K2UTaO6 in Fm-3m
functional: r2SCAN+U
me* (DOS): 8.6 m₀
effective density of states in the conduction band at 300 K: 6.3e+20 cm⁻³
energy of the next same-spin conduction band above the lowest conduction band: 0.00 eV
m*_DOS,h: 39 m₀
valence band effective density of states Nv at 300 K: 6.2e+21 cm⁻³
separation of the two highest valence bands in the VBM spin channel: 0.89 eV

monoclinic C2H10Li2N2O8S2 in C2/c
functional: r2SCAN+rVV10 shifted to the HSE06 gap
refractive index extrapolated to infinite wavelength: 1.57
ion-clamped dielectric constant: 2.46
refractive index at 589 nm: 1.58
static electronic birefringence: 0.008
birefringence at 589 nm: 0.008
Abbe value: 88

orthorhombic La2NiBi in Pnma
functional: r2SCAN+rVV10
⟨V_Bader⟩(La): 26.6 Å^3
⟨V_Bader⟩(Ni): 19.1 Å^3
⟨V_Bader⟩(Bi): 42.5 Å^3

NiAs-type CrSe in P6_3/mmc
functional: r²SCAN
net spin moment: 2.00 μB per atom

orthorhombic Sc8Co2Ag in Imm2
functional: r²SCAN
formation energy per atom: -0.14 eV/atom

cubic FeCoGaGe in F-43m
functional: r²SCAN
real relative permittivity (n² − k²) at 633 nm: -2.7
Im(ε) at 633 nm: 22

trigonal Ti4In2BN in P-3m1
functional: r²SCAN
zz component of the In electric-field-gradient tensor in its principal axis system: -24.1 ×10²¹ V/m²
In-site field-gradient asymmetry parameter: 0.00
magnitude of the In quadrupole coupling constant: 450 MHz
highest zero-field quadrupole resonance frequency of the In nuclei: 75.0 MHz
zz component of the B electric-field-gradient tensor in its principal axis system: 0.13 ×10²¹ V/m²
B-site field-gradient asymmetry parameter: 0.00

C32H28MnO10 in P-1
functional: r2SCAN+rVV10
calculated Eg: 1.46 eV

orthorhombic Mg2GeS4 in Pnma
functional: r²SCAN
bulk modulus B0: 58 GPa

Sc4PdGe3 in Pmm2
functional: r²SCAN
Ge–Ge nearest-neighbor distance: 2.63 Å
Pd–Ge nearest-neighbor distance: 2.64 Å
Sc–Ge nearest-neighbor distance: 2.78 Å
Sc–Pd nearest-neighbor distance: 2.79 Å

RbCu2UBr8 in P-1
functional: r2SCAN+U
absolute value of the spin moment μS at the Cu site (SOC included): 0.28 Bohr magnetons
absolute value of the spin moment μS at the U site (SOC included): 1.82 Bohr magnetons
total spin magnetization with SOC: 0.91 μB per formula unit

orthorhombic SrCuScTeSe2 in Cmcm
functional: r2SCAN+rVV10
distance to the convex hull: 51 meV atom⁻¹
E_coh: 4.58 eV/atom
density ρ: 5.41 g cm⁻³
ΔEf with SOC: -1.538 eV/atom

tetragonal Li2TlCoO4 in I-42m
functional: r2SCAN+U
me* (DOS): 0.21 m₀
effective density of states in the conduction band at 300 K: 2.4e+18 cm⁻³
energy of the opposite-spin conduction band minimum above the CBM: 0.42 eV
effective mass of holes: 3.1 m₀
m*_DOS,h: 3.0 m₀
valence band effective density of states Nv at 300 K: 1.3e+20 cm⁻³

trigonal KLiRuCl6 in P-31c
functional: r2SCAN+rVV10
valence band effective density of states Nv at 300 K: 7.5e+20 cm⁻³
separation of the two highest valence bands in the VBM spin channel: 0.00 eV
energy spacing ΔE between the α- and β-spin valence-band tops: 0.57 eV

KLi4AlO4 in P21/c
functional: r2SCAN shifted to the HSE06 gap
refractive index (589 nm, 29° from c): 1.61
n(589 nm) at 48° from the a axis: 1.61
refractive index n along [010] at λ = 589 nm: 1.62

orthorhombic Zr2CuSi4 in Cmcm
functional: r²SCAN
Cu–Si nearest-neighbor distance: 2.38 Å
Si–Si nearest-neighbor distance: 2.40 Å
Zr–Si nearest-neighbor distance: 2.72 Å

tetragonal MgZrPd2Sb2 in I-42d
functional: r²SCAN
band gap pressure coefficient: -1.5 meV/GPa
calculated hydrostatic deformation potential of the gap (dE_g/dlnV): 0.17 eV
calculated V(∂Eg^dir/∂V): 0.37 eV
K: 108 GPa

tetragonal LiEuUF8 in I-4
functional: r2SCAN+U
ρλ along the worst axis: 321 ×10⁻¹⁶ Ω m²
spin polarization of the current: 100 %

LaRhAl6 in P4/mmm
functional: r²SCAN
number of electrons outside the atoms per formula unit: 0.58

Cs2CO3 in P63/mmc
functional: r2SCAN shifted to the HSE06 gap
ordinary refractive index at 589 nm: 1.65
RI at 589 nm (along c): 1.55

monoclinic Tl2TcBr4Cl2 in C2/m
functional: HSE
calculated Eg: 2.45 eV

Cs6K3AlBi4 in P63/mmc
functional: r2SCAN+rVV10
magnitude of the K quadrupole coupling constant: 2.38 MHz
highest zero-field quadrupole resonance frequency of the K nuclei: 1.20 MHz
zz component of the Al electric-field-gradient tensor in its principal axis system: 3.90 ×10²¹ V/m²
Al-site field-gradient asymmetry parameter: 0.00
magnitude of the Al quadrupole coupling constant: 13.8 MHz
highest zero-field quadrupole resonance frequency of the Al nuclei: 4.15 MHz

cubic MnFeRhSi in F-43m
functional: r²SCAN
mean Bader effective charge QB of Mn: 0.72 e
mean Bader effective charge QB of Fe: 0.00 e
mean Bader effective charge QB of Rh: -1.00 e
mean Bader effective charge QB of Si: 0.28 e

trigonal Rb2LiIrH6 in P-3m1
functional: r²SCAN
zz component of the Rb electric-field-gradient tensor in its principal axis system: 5.52 ×10²¹ V/m²
Rb-site field-gradient asymmetry parameter: 0.00
magnitude of the Rb quadrupole coupling constant: 17.8 MHz
highest zero-field quadrupole resonance frequency of the Rb nuclei: 8.91 MHz
zz component of the Li electric-field-gradient tensor in its principal axis system: -0.32 ×10²¹ V/m²
Li-site field-gradient asymmetry parameter: 0.00

monoclinic PtO2(O2) in C2/m
functional: r2SCAN+rVV10
calculated lowest direct bandgap: 2.10 eV
calculated SOC-corrected band gap: 2.06 eV

Sc2Pd4ZnSn in R-3m
functional: r²SCAN
magnitude of the Zn quadrupole coupling constant: 0.740 MHz
highest zero-field quadrupole resonance frequency of the Zn nuclei: 0.222 MHz
zz component of the Sn electric-field-gradient tensor in its principal axis system: 0.24 ×10²¹ V/m²
Sn-site field-gradient asymmetry parameter: 0.00

orthorhombic Sr2LaNbN4 in Pmn2_1
functional: r²SCAN
mean Bader effective charge QB of Sr: 1.46 e
mean Bader effective charge QB of La: 1.85 e
mean Bader effective charge QB of Nb: 2.24 e
mean Bader effective charge QB of N: -1.75 e

tetragonal Ca2Pt5P2 in P4/mmm
functional: r²SCAN
mean Bader effective charge QB of Ca: 1.41 e
mean Bader effective charge QB of Pt: -0.52 e
mean Bader effective charge QB of P: -0.10 e

tetragonal Ca2YPd2 in P4/mbm
functional: r²SCAN
zz component of the Pd electric-field-gradient tensor in its principal axis system: -8.80 ×10²¹ V/m²
Pd-site field-gradient asymmetry parameter: 0.93
magnitude of the Pd quadrupole coupling constant: 140 MHz
highest zero-field quadrupole resonance frequency of the Pd nuclei: 37.6 MHz

monoclinic Zr6Mn7 in C2/m
functional: r²SCAN
spontaneous magnetization: 0.34 T
Fermi-level spin polarization: -10 %

Mg3Pd2Hg3 in P-62m
functional: r²SCAN
DOS at EF: 0.24 per eV per atom

monoclinic C10H16N4Se3 in P2_1
functional: r2SCAN+rVV10
calculated lowest direct bandgap: 2.53 eV